Computed values

Zr4Nb2Ga3N3 (C2/c, No. 15) | r2SCAN | bare plasma frequency ωpl 3.10 eV | rms band velocity at the Fermi level 3.56 ×10⁵ m/s | ρ0λ product 20.1 ×10⁻¹⁶ Ω m² | min. plasma freq. 2.07 eV | plasma frequency along the direction where it is highest 3.65 eV | ρ × λ (best axis) 15.1 ×10⁻¹⁶ Ω m²
Fe3Co3Ni2 (Immm, No. 71) | r2SCAN | bare plasma frequency ωpl 6.30 eV | rms band velocity at the Fermi level 6.21 ×10⁵ m/s | ρ0λ product 10.7 ×10⁻¹⁶ Ω m² | min. plasma freq. 6.23 eV | plasma frequency along the direction where it is highest 6.41 eV | ρ × λ (best axis) 10.3 ×10⁻¹⁶ Ω m²
Cr3CAs (Cmcm) | r2SCAN | bare plasma frequency ωpl 1.71 eV | rms band velocity at the Fermi level 2.17 ×10⁵ m/s | ρ0λ product 38.3 ×10⁻¹⁶ Ω m² | min. plasma freq. 1.23 eV | plasma frequency along the direction where it is highest 2.11 eV | ρ × λ (best axis) 26.4 ×10⁻¹⁶ Ω m²
Lu5Tl3 (P63/mcm, No. 193) | r2SCAN | bare plasma frequency ωpl 1.95 eV | rms band velocity at the Fermi level 1.97 ×10⁵ m/s | ρ0λ product 29.7 ×10⁻¹⁶ Ω m² | min. plasma freq. 1.92 eV | plasma frequency along the direction where it is highest 2.00 eV | ρ × λ (best axis) 28.5 ×10⁻¹⁶ Ω m²
Mg3PtAg2 (P-3m1) | r2SCAN | bare plasma frequency ωpl 7.18 eV | rms band velocity at the Fermi level 10.8 ×10⁵ m/s | ρ0λ product 10.6 ×10⁻¹⁶ Ω m² | min. plasma freq. 7.04 eV | plasma frequency along the direction where it is highest 7.25 eV | ρ × λ (best axis) 10.3 ×10⁻¹⁶ Ω m²
Ni3PS (P21/m, No. 11) | r2SCAN | bare plasma frequency ωpl 3.48 eV | rms band velocity at the Fermi level 2.87 ×10⁵ m/s | ρ0λ product 12.4 ×10⁻¹⁶ Ω m² | min. plasma freq. 2.63 eV | plasma frequency along the direction where it is highest 4.16 eV | ρ × λ (best axis) 9.21 ×10⁻¹⁶ Ω m²
MnAgAuZn (F-43m, No. 216) | r2SCAN | bare plasma frequency ωpl 7.77 eV | rms band velocity at the Fermi level 10.2 ×10⁵ m/s | ρ0λ product 8.92 ×10⁻¹⁶ Ω m² | spin polarisation of the current 36 %
FePt6Al (P4/mmm) | r2SCAN | bare plasma frequency ωpl 4.08 eV | rms band velocity at the Fermi level 3.73 ×10⁵ m/s | ρ0λ product 11.8 ×10⁻¹⁶ Ω m² | min. plasma freq. 4.02 eV | plasma frequency along the direction where it is highest 4.10 eV | ρ × λ (best axis) 11.5 ×10⁻¹⁶ Ω m²
Li3Mg3In2 (R3m, No. 160) | r2SCAN | bare plasma frequency ωpl 4.98 eV | rms band velocity at the Fermi level 9.50 ×10⁵ m/s | ρ0λ product 19.4 ×10⁻¹⁶ Ω m² | min. plasma freq. 4.93 eV | plasma frequency along the direction where it is highest 5.01 eV | ρ × λ (best axis) 19.0 ×10⁻¹⁶ Ω m²
Sc4NbN5 (Immm, No. 71) | r2SCAN | bare plasma frequency ωpl 4.16 eV | rms band velocity at the Fermi level 6.31 ×10⁵ m/s | ρ0λ product 19.1 ×10⁻¹⁶ Ω m² | min. plasma freq. 1.41 eV | plasma frequency along the direction where it is highest 5.48 eV | ρ × λ (best axis) 11.7 ×10⁻¹⁶ Ω m²
Cs3Ag2CaCl9 (P-3m1, No. 164) | r²SCAN+rVV10 | bare plasma frequency ωpl 0.93 eV | rms band velocity at the Fermi level 1.83 ×10⁵ m/s | ρ0λ product 114 ×10⁻¹⁶ Ω m² | min. plasma freq. 0.59 eV | plasma frequency along the direction where it is highest 1.06 eV | ρ × λ (best axis) 92.5 ×10⁻¹⁶ Ω m²
zirconium monosilicide (Pnma, No. 62) | r2SCAN | bare plasma frequency ωpl 2.50 eV | rms band velocity at the Fermi level 3.94 ×10⁵ m/s | ρ0λ product 34.1 ×10⁻¹⁶ Ω m² | min. plasma freq. 2.16 eV | plasma frequency along the direction where it is highest 2.67 eV | ρ × λ (best axis) 28.8 ×10⁻¹⁶ Ω m²
Sr3Mg8Zn3 (Immm) | r2SCAN | bare plasma frequency ωpl 4.02 eV | rms band velocity at the Fermi level 5.87 ×10⁵ m/s | ρ0λ product 19.1 ×10⁻¹⁶ Ω m² | min. plasma freq. 3.49 eV | plasma frequency along the direction where it is highest 4.30 eV | ρ × λ (best axis) 16.8 ×10⁻¹⁶ Ω m²
BaInAl (Pnma, No. 62) | r2SCAN | bare plasma frequency ωpl 1.80 eV | rms band velocity at the Fermi level 5.12 ×10⁵ m/s | ρ0λ product 83.5 ×10⁻¹⁶ Ω m² | min. plasma freq. 1.43 eV | plasma frequency along the direction where it is highest 2.26 eV | ρ × λ (best axis) 58.1 ×10⁻¹⁶ Ω m²
CePtZn (Pnma) | r2SCAN | bare plasma frequency ωpl 3.05 eV | rms band velocity at the Fermi level 2.23 ×10⁵ m/s | ρ0λ product 15.8 ×10⁻¹⁶ Ω m² | min. plasma freq. 2.19 eV | plasma frequency along the direction where it is highest 3.64 eV | ρ × λ (best axis) 11.5 ×10⁻¹⁶ Ω m²
BaNb3S6 (P63/mcm, No. 193) | r2SCAN | bare plasma frequency ωpl 1.93 eV | rms band velocity at the Fermi level 3.04 ×10⁵ m/s | ρ0λ product 40.7 ×10⁻¹⁶ Ω m² | min. plasma freq. 0.35 eV | plasma frequency along the direction where it is highest 2.35 eV | ρ × λ (best axis) 27.6 ×10⁻¹⁶ Ω m²
Ta3SbS8 (P63mc, No. 186) | r2SCAN | bare plasma frequency ωpl 2.52 eV | rms band velocity at the Fermi level 4.22 ×10⁵ m/s | ρ0λ product 33.1 ×10⁻¹⁶ Ω m² | min. plasma freq. 0.69 eV | plasma frequency along the direction where it is highest 3.05 eV | ρ × λ (best axis) 22.7 ×10⁻¹⁶ Ω m²
Cu3SeS (Ama2) | r2SCAN | bare plasma frequency ωpl 2.30 eV | rms band velocity at the Fermi level 2.80 ×10⁵ m/s | ρ0λ product 27.9 ×10⁻¹⁶ Ω m² | min. plasma freq. 1.12 eV | plasma frequency along the direction where it is highest 3.59 eV | ρ × λ (best axis) 11.9 ×10⁻¹⁶ Ω m²
La2Bi2OS4F (P-4m2) | r2SCAN | bare plasma frequency ωpl 4.41 eV | rms band velocity at the Fermi level 7.84 ×10⁵ m/s | ρ0λ product 21.2 ×10⁻¹⁶ Ω m² | min. plasma freq. 0.15 eV | plasma frequency along the direction where it is highest 5.40 eV | ρ × λ (best axis) 14.1 ×10⁻¹⁶ Ω m²
Gd2Al (Pnma) | r2SCAN | bare plasma frequency ωpl 2.33 eV | rms band velocity at the Fermi level 2.70 ×10⁵ m/s | ρ0λ product 26.7 ×10⁻¹⁶ Ω m² | min. plasma freq. 2.26 eV | plasma frequency along the direction where it is highest 2.44 eV | ρ × λ (best axis) 25.0 ×10⁻¹⁶ Ω m²
Mg6Ni7Al16 (Fm-3m, No. 225) | r2SCAN | bare plasma frequency ωpl 3.14 eV | rms band velocity at the Fermi level 4.31 ×10⁵ m/s | ρ0λ product 23.5 ×10⁻¹⁶ Ω m²
ordered SrGa3.5Al0.5 (P-4m2, No. 115) | r2SCAN | bare plasma frequency ωpl 4.19 eV | rms band velocity at the Fermi level 8.76 ×10⁵ m/s | ρ0λ product 26.2 ×10⁻¹⁶ Ω m² | min. plasma freq. 2.39 eV | plasma frequency along the direction where it is highest 4.85 eV | ρ × λ (best axis) 20.1 ×10⁻¹⁶ Ω m²
La2PdSi3 (Imm2) | r2SCAN | bare plasma frequency ωpl 3.03 eV | rms band velocity at the Fermi level 4.46 ×10⁵ m/s | ρ0λ product 26.3 ×10⁻¹⁶ Ω m² | min. plasma freq. 2.83 eV | plasma frequency along the direction where it is highest 3.19 eV | ρ × λ (best axis) 24.4 ×10⁻¹⁶ Ω m²
Ba2Ga3Ge (Fmmm, No. 69) | r2SCAN | bare plasma frequency ωpl 1.58 eV | rms band velocity at the Fermi level 2.97 ×10⁵ m/s | ρ0λ product 63.7 ×10⁻¹⁶ Ω m² | min. plasma freq. 1.18 eV | plasma frequency along the direction where it is highest 1.80 eV | ρ × λ (best axis) 52.5 ×10⁻¹⁶ Ω m²
Sc3Rh2In (P4/mmm, No. 123) | r2SCAN | bare plasma frequency ωpl 3.92 eV | rms band velocity at the Fermi level 5.01 ×10⁵ m/s | ρ0λ product 17.5 ×10⁻¹⁶ Ω m² | min. plasma freq. 3.41 eV | plasma frequency along the direction where it is highest 4.79 eV | ρ × λ (best axis) 12.6 ×10⁻¹⁶ Ω m²
YPt2Cu2 (I4/mmm, No. 139) | r2SCAN | bare plasma frequency ωpl 4.34 eV | rms band velocity at the Fermi level 6.61 ×10⁵ m/s | ρ0λ product 18.9 ×10⁻¹⁶ Ω m² | min. plasma freq. 3.64 eV | plasma frequency along the direction where it is highest 4.65 eV | ρ × λ (best axis) 17.5 ×10⁻¹⁶ Ω m²
Ti6AgBi (Amm2) | r2SCAN | bare plasma frequency ωpl 1.44 eV | rms band velocity at the Fermi level 1.40 ×10⁵ m/s | ρ0λ product 35.6 ×10⁻¹⁶ Ω m² | min. plasma freq. 1.19 eV | plasma frequency along the direction where it is highest 1.57 eV | ρ × λ (best axis) 29.7 ×10⁻¹⁶ Ω m²
NaPt5Ge2 (Immm, No. 71) | r2SCAN | bare plasma frequency ωpl 4.31 eV | rms band velocity at the Fermi level 6.06 ×10⁵ m/s | ρ0λ product 18.8 ×10⁻¹⁶ Ω m² | min. plasma freq. 3.67 eV | plasma frequency along the direction where it is highest 5.28 eV | ρ × λ (best axis) 13.5 ×10⁻¹⁶ Ω m²
HfTiCuZn (F-43m, No. 216) | r2SCAN | bare plasma frequency ωpl 3.16 eV | rms band velocity at the Fermi level 2.94 ×10⁵ m/s | ρ0λ product 15.9 ×10⁻¹⁶ Ω m²
In2Ta3Te6 (R32, No. 155) | r²SCAN+rVV10 | bare plasma frequency ωpl 1.88 eV | rms band velocity at the Fermi level 3.14 ×10⁵ m/s | ρ0λ product 47.0 ×10⁻¹⁶ Ω m² | min. plasma freq. 1.18 eV | plasma frequency along the direction where it is highest 2.14 eV | ρ × λ (best axis) 37.0 ×10⁻¹⁶ Ω m²
Sr3LaMn4O12 (P-42m, No. 111) | r²SCAN+U | bare plasma frequency ωpl 2.81 eV | rms band velocity at the Fermi level 5.67 ×10⁵ m/s | ρ0λ product 38.0 ×10⁻¹⁶ Ω m² | min. plasma freq. 2.42 eV | plasma frequency along the direction where it is highest 3.46 eV | ρ × λ (best axis) 26.3 ×10⁻¹⁶ Ω m²
CaNi5As3 (Cmcm, No. 63) | r2SCAN | bare plasma frequency ωpl 2.45 eV | rms band velocity at the Fermi level 2.65 ×10⁵ m/s | ρ0λ product 23.9 ×10⁻¹⁶ Ω m² | min. plasma freq. 2.03 eV | plasma frequency along the direction where it is highest 2.91 eV | ρ × λ (best axis) 18.4 ×10⁻¹⁶ Ω m²